Computed values

## In<sub>4</sub>Ga<sub>3</sub>P<sub>2</sub>As<sub>5</sub> in #160, Va<sub>As</sub>[0] defect (site 4 of 5), 42-atom cell
DFT-PBEsol results
remark: doubtful: the moment doesn't fit the electron count, so bands are partly filled on this k-mesh
calculated HOMO-LUMO gap: 0.000 eV

## hexagonal BTO in #194, Br<sub>O</sub> defect (site 1 of 2), 1 in 18
DFT-r2SCAN results
calculated HOMO-LUMO gap: 0.000 eV

## LaVO4 in P21/c, H substituting for O (site 1 of 4), 1 in 16
DFT-PBEsol results
calculated HOMO-LUMO gap: 0.234 eV

## In3Ga5P2Sb6 in Pmm2
DFT (LDA) results
calculated HOMO-LUMO gap: 0.000 eV

## ordered Sn<sub>0.125</sub>Ge<sub>0.25</sub>Si<sub>0.625</sub> in #38, Sb<sub>Sn</sub> defect, 12.5% Sb
GFN1-xTB (tight binding) results
calculated HOMO-LUMO gap: 0.000 eV

## CsZnAs in #194, Zn<sub>As</sub>[0] defect, 24-atom cell
DFT-r2SCAN results
remark: doubtful: the moment doesn't fit the electron count, so bands are partly filled on this k-mesh
calculated HOMO-LUMO gap: 0.000 eV

## enargite Cu<sub>3</sub>AsS<sub>4</sub>
HSEsol+SOC results
calculated HOMO-LUMO gap: 1.277 eV

## In<sub>4</sub>Ga<sub>3</sub>As<sub>7</sub> in #1, Va<sub>In</sub>[0] defect (site 4 of 4), 28-atom cell
DFT (LDA) results
calculated HOMO-LUMO gap: 0.000 eV